vitreous Zr$_{2}$Al$_{2}$O$_{7}$, reaction Zr-O + HBr → Zr-Br + H-O of one molecule with one Zr-O bond, at one 2.17 Å bond picked for a low transition state and for a low product, with the attacked Zr bonded to 7 O, and the leaving O to 1 Al and 2 Zr at angles of 99° and 138° to the bond, before the molecule comes
functional: r2SCAN+rVV10
remark: a learned potential made the glass
Bader charge of the attacked Zr: 2.66 e
Bader charge of the leaving O: -1.44 e